intermetallic PdNi2 [No. 71]
functional: SevenNet-l3i5 (machine-learned potential)
volume: 13 Å³/atom

ZrSi3C2Ge2 [Pmm2]
functional: DFT (PBEsol)
volume: 16 Å³/atom

Na6SiWO8 [No. 3], (100) plane strained biaxially by -1%
functional: PET-OMAD-S (machine-learned potential)
volume: 12 Å³/atom

K4ZnBiAs [R3m]
functional: PET-OMAD-S (machine-learned potential)
volume: 39 Å³/atom